trigonal Ni₂AuSn₂ (#156), at 9 GPa / r²SCAN / unit-cell parameter a 4.202 angstrom / lattice parameter c 5.210 angstrom / crystal density 11.50 g/cm³ / mean nearest-neighbor separation 2.530 angstrom / minimum distance from Ni to its nearest neighbors 2.455 angstrom / longest Ni–neighbour distance in the first coordination sphere 2.760 angstrom
hexagonal NbIrP (#189), on the lattice of ZrIrP / PBEsol (remark: doubtful) / phonon-limited in-plane resistivity ρab at 300 K 200.7 μΩ cm / phonon-induced electrical resistivity in the c direction at 300 K 144.6 μΩ cm / electron-phonon coupling parameter 0.605 / 300 K electron mean free path 2.299 nm